DFT results

Formula; System; Functional; Remark; Result
an O vacancy near the interface of amorphous ZrO2 on amorphous Al2O3; 1.1 Å into the amorphous Al2O3 from interface 2, at a site bonded to 2 Al + 1 Zr; TASK; "one site in one model; a lower structure may be missing; the same calculation in HSE06 missed its lab check"; +2/0 trap level above the valence band edge of amorphous ZrO₂ 3.57 eV
near-interfacial H_i defect in an a-ZrO₂/a-SiO₂ stack; host a-SiO₂, depth from interface 1: 0.8 Å, bonded neighbors: 1 O at q = +1, 1 Zr at q = -1; DFT-HSE06; "one site in one model; a metastable level; the H stays a proton, with its electrons on the stack's own atoms; not converged with the cell's size; its depth differs with its charge; this method missed its lab check"; "+1/0 trap level above the valence band edge of amorphous ZrO₂ 4.66 eV; CTL (+1/0) depth below the a-ZrO₂ CBM 0.41 eV; +1/0 trap level above the valence band edge of amorphous SiO₂ 5.43 eV; CTL (+1/0) depth below the a-SiO₂ CBM 2.05 eV"